aqueous cleavage of the Ge-Si bond of Ge(OH)2-Si on an edge of a ten-atom cage cut from silicon and capped with H, as on a (100) face, with Si elsewhere (a cluster model of SiGe) by OH⁻, 3 further explicit waters, etchant at 1 mol/L, associative path | ωB97M-V/SMD//B3LYP-D4 (remark: this method missed its lab check; no saddle was found, so a constrained structure stands in for it) | ΔG‡(TS2) with respect to the separated reactants for Ge–Si bond scission at 25 °C: 46.9 kJ mol⁻¹
amorphous oxide of In and Zn in the atomic ratio 1:3, Zn atom (bonded to 4 O; 3.88 Å from the defect) at an O vacancy holding one H (charge +1; as H on metal; the missing O was bonded to 3 In and 1 Zn; nearest metals In at 2.0 Å, In at 2.3 Å, Zn at 2.6 Å, In at 2.7 Å and In at 3.6 Å) | r²SCAN (remark: such values missed their lab check; a learned potential made the glass; the sign means little, as η is near 1) | C_Q(⁶⁷Zn): 22.9 MHz | quadrupole asymmetry parameter η: 0.91